| Crystal | Space group | System | Method | Remark | Calculated band gap Eg [eV] | experimental value |
|---|---|---|---|---|---|---|
| Ni4Nb4SiGe3 | I4mm | - | PBEsol+DMFT | - | 0.0 | - |
| B2NP | P-4m2 | biaxially strained by +1.5% in the (110) plane | evGW0@r2SCAN | - | 2.2 | - |
| CuCdGaS3 | Cm | -3% biaxial strain in the (001) plane | HSE | - | 1.5 | - |
| ZnBe3Se4 | P-43m | biaxially strained by +1% in the (110) plane | M05-2X | - | 5.6 | - |
| InSc3Sr2O8 | Cm | ε_biax = +2.25% in the (100) plane, all other strains zero | HSE | - | 4.8 | - |
| Sn3TiS3Se5 | P3m1 | [1-100] axis strained by +1.6%, remaining dimensions unchanged | HISS | doubtful: the cells may differ in a second way, such as a distortion that only some of them made, so their differences needn't come from the stated change | 1.2 | - |
| K4RbF5 | C2/m | - | evGW0@PBEsol | - | 10.2 | - |
| GaAl7P3As4Sb | Pm | - | LAK | - | 1.3 | - |
| MgCdBaTe3 | Cmcm | - | DD-PBE0 | - | 1.6 | - |
| Hf2Nb2Ga | I4/mmm | - | HISS | - | 0.0 | - |
| Pd3Mg2Sb | P-3m1 | - | HSEsol | - | 0.0 | - |
| MgZrCo | Cmcm | at 9 GPa | r²SCAN | - | 0.0 | - |
| MgSrTe2 | R-3m | constrained to the CaMgTe2 lattice | GGA-PBEsol | - | 1.4 | - |
| PbSn4Te5 | I4 | - | HSE | doubtful: the cell's symmetry or starting geometry may have kept it from a lower structure | 0.4 | - |
| MgHf | P4/nmm | - | r²SCAN | - | 0.0 | - |
| InB4P4Sb | I-4 | constrained to the GaB4P4Sb lattice | DD-r2SCANH | - | 1.6 | - |
| Ga2SiTe | I-42d | - | HISS+SOC | - | 1.5 | - |
| AuLa2LiO2Se2 | P-4m2 | biaxially strained by +1.6% in the (001) plane | r²SCAN | - | 1.6 | - |
| CaMgS2 | R-3m | - | LDA (VWN) | - | 2.5 | - |
| zinc-blende indium nitride | - | biaxially strained by -3% in the (110) plane | vdW-DF3-opt1 | - | 0.0 | unstrained InN (zincblende, F-43m): band gap = 0.61 eV (direct) |
| Ga2CdNb | P4/mmm | - | GGA-PBEsol | - | 0.0 | - |
| Pt2Zr3HfN2 | P3m1 | - | HSE | - | 0.0 | - |
| Pd2Te2SeS | Pm | - | MS1 | - | 0.0 | - |
| lithium bifluoride | R-3m | - | GGA-PBEsol | - | 8.1 | - |
| Cd2Li2Rb2Se3S | C2 | - | HISS+SOC | - | 2.9 | - |
| antimony selenoiodide | P6_3mc | - | r2SCANh | - | 1.7 | SbSeI (Pnma): band gap = 1.66 eV (indirect) |
| Cd2GeSiAs4 | I-4 | P = 6 GPa | r²SCAN | - | 1.1 | - |
| GaCdPt2 | P4/mmm | - | AM05 | - | 0.0 | - |
| Mg2LuNbO6 | R3 | - | r²SCAN | - | 4.2 | - |
| IrKS2 | R3m | - | evGW0@PBEsol | - | 2.0 | - |
| CdAg2GeSeS3 | Cm | - | HSE | - | 1.4 | - |
| YCuAu2 | I4/mmm | - | rev-vdW-DF2 | - | 0.0 | - |